DFT results

With r²SCAN+rVV10, we obtain for indium bismuth antimonide (In8Bi7Sb) (space group F-43m) a bulk modulus of 39 GPa.

Calculations on diarsenic pentaselenide (space group Fdd2) with r2SCAN yield a bulk modulus of 8 GPa.

With r2SCAN, we obtain for iron germanide (Fe13Ge2) (space group P-1) a bulk modulus of 163 GPa.

Calculations on osmium vanadium telluride (OsVTe3) (space group P21/m) with r²SCAN+rVV10 yield a bulk modulus of 36 GPa.

With r2SCAN, we obtain for SrZr(PO4)2 (space group P-1) a bulk modulus of 71 GPa.

Calculations on the Sc-Fe-Ga compound Sc4Fe3Ga16 (space group P4/mmm) with r2SCAN yield a bulk modulus of 94 GPa.

Calculations on ordered Hf0.25Ti0.75O2 (space group P2/c) with r²SCAN+U yield a bulk modulus of 216 GPa.

With r2SCAN, we obtain for the Ce-Ru-In compound Ce2Ru2In (space group Cmmm) a bulk modulus of 99 GPa.

With r2SCAN, we obtain for strontium gold oxide (SrAuO2) (space group C2/m) a bulk modulus of 92 GPa.

With r2SCAN, we obtain for NbPt6Ga (space group Fm-3m) a bulk modulus of 256 GPa.

Calculations on cotunnite-type calcium dihydride with r²SCAN+rVV10 yield a bulk modulus of 50 GPa.

Calculations on Th4CS3 (space group Cmmm) with r2SCAN yield a bulk modulus of 123 GPa.

Calculations on Ba2VO4 (space group P21/c) with r2SCAN yield a bulk modulus of 69 GPa.

Calculations on FeCo4Ga5 (space group P4/mmm) with r2SCAN yield a bulk modulus of 162 GPa.

With r2SCAN, we obtain for tungsten silicide (WSi) (space group P213) a bulk modulus of 249 GPa.

With r2SCAN, we obtain for sodium palladium indium oxide (Na3PdIn3O8) (space group R-3m) a bulk modulus of 95 GPa.

With r2SCAN, we obtain for the Zr-Ir compound Zr5Ir3 (space group P63/mcm) a bulk modulus of 168 GPa.

With r2SCAN, we obtain for the Mn-Al compound Mn3Al5 (space group I4/mmm) a bulk modulus of 99 GPa.

With r2SCAN, we obtain for TlCu3S2 (space group C2/m) a bulk modulus of 50 GPa.

With r²SCAN+U, we obtain for BaV4O9 (space group P4/n) a bulk modulus of 51 GPa.

With r²SCAN+rVV10, we obtain for potassium cadmium tin arsenide (K2Cd3SnAs4) (space group Cm) a bulk modulus of 35 GPa.

With r2SCAN, we obtain for the Mg-In compound Mg7In5 (space group P4/mmm) a bulk modulus of 46 GPa.

With r²SCAN+rVV10, we obtain for thallium promethium sulfide (Tl3PmS3) (space group P21/m) a bulk modulus of 22 GPa.

With r²SCAN+U, we obtain for sodium manganese vanadium oxide (NaMnVO4) (space group Pnma) a bulk modulus of 86 GPa.